Computed values

1. In3GaAsSb3 (space group Pm): SOGGA lowest zone-centre optic mode frequency (negative when imaginary) 23.99 1/cm